DFT results

At the HSE06 level, triclinic AcMn2SnO6 [P1, no. 1] shows a calculated band gap of 2.6 eV.

At the r2SCAN+rVV10 level, orthorhombic Fr2Rh3S4 [Fmmm, no. 69] shows a calculated band gap of 0.3 eV.

According to HSE06, NaBaAgH4 [P3m1] has a calculated band gap of 3.3 eV.

At the HSE06 level, tetragonal InSnSe [I4/mmm, no. 139] shows a calculated band gap of 0.0 eV.

At the HSE06 level, AgPdAuO4 [Imma] shows a calculated band gap of 1.1 eV.

At the HSE06 level, tetragonal BaAu2InBi [I-4m2, no. 119] shows a calculated band gap of 0.0 eV.

According to r²SCAN, rhombohedral Sc2NiOs3 [R-3m, no. 166] has a calculated band gap of 0.0 eV.

According to r²SCAN, tetragonal Y2Al2Ge2C [I4/mmm, no. 139] has a calculated band gap of 0.0 eV.

At the HSE06 level, Li2SrUTe4 [P2/m] shows a calculated band gap of 1.5 eV.

According to r2SCAN+rVV10, tetragonal Li2La2Sb2S [I4/mmm, no. 139] has a calculated band gap of 0.1 eV.

According to HSE06, monoclinic Na3PaNp2Se6 [C2/m, no. 12] has a calculated band gap of 0.0 eV.

According to HSE06, tetragonal Tl2CuAuSe4 [I-4, no. 82] has a calculated band gap of 0.0 eV.

At the r2SCAN+rVV10 level, triclinic C7H8AgN3O4 [P-1, no. 2] shows a calculated band gap of 2.9 eV.

According to r2SCAN+rVV10, monoclinic K2CrSe3 [C2/c, no. 15] has a calculated band gap of 0.1 eV.

At the HSE06 level, triclinic RbSrCo2Br8 [P-1, no. 2] shows a calculated band gap of 1.0 eV.

According to HSE06, monoclinic CaRuCl6 [C2/m, no. 12] has a calculated band gap of 1.9 eV.